| Compound | Symmetry | Case | Functional | Computed E_gap [eV] |
|---|---|---|---|---|
| In4NSb3 | R3m | pressure: 4.5 GPa | GAM | 0.00 |
| magnesium orthostannate | P-3m1 | - | HSE06 | 3.65 |
| TaSi2C3 | P3m1 | - | r2SCAN | 0.00 |
| BiCo2Cu2In2Sb | P1 | - | optPBE-vdW | 0.00 |